SevenNet-l3i5 (machine-learned potential) gives Si4Ge3C [P-43m] a bulk modulus of 83 GPa. r2SCAN gives the (11-20) surface of wurtzite MgO [P63mc] (16.5 Å film) an average nearest-neighbor distance of 1.949 Å, a slab thickness between the outermost nuclei of 14.74 Å and a closest atom–atom distance of 1.896 Å. PET-OMAD-S (machine-learned potential) predicts that the point defect Cd_Sn in La3Sn [Pm-3m] (1 in 8) has a substitutional energy of 1.28 eV. HSE06@PBE predicts that the (11-20) surface of CaFCl [P63/mmc] (5.9 Å film) has a calculated band-gap energy of 6.40 eV.